DFT results

r2SCAN predicts that carbon at the aluminum position in ordered AlSb₀.₁₂₅As₀.₈₇₅ (space group #216) (an ordered alloy, on the 16e site with 3 As + 1 Sb neighbours at a mean 2.49 Å) has a net atomic charge of C from Bader analysis, defect charge state +1 of -0.90 e, a net atomic charge of C from Bader analysis, defect charge state 0 of -0.80 e and a net atomic charge of C from Bader analysis, defect charge state -1 of -0.68 e.
r2SCAN+rVV10 gives C on Se's site in rhombohedral Bi2Se3 (space group R-3m) (on the 6c site with 3 Bi neighbours at a mean 2.85 Å) (remark: this charge state isn't settled) a net atomic charge of C from Bader analysis, defect charge state +6 of -0.59 e, a net atomic charge of C from Bader analysis, defect charge state +5 of -0.64 e, a net atomic charge of C from Bader analysis, defect charge state +4 of -0.64 e, a net atomic charge of C from Bader analysis, defect charge state -1 of -1.04 e and a net atomic charge of C from Bader analysis, defect charge state -2 of -1.26 e.
r2SCAN+rVV10 predicts that carbon at the antimony position in ordered Ga₀.₅Al₀.₅Sb (space group #115) (an ordered alloy) has a net atomic charge of C from Bader analysis, defect charge state -1 of -2.13 e.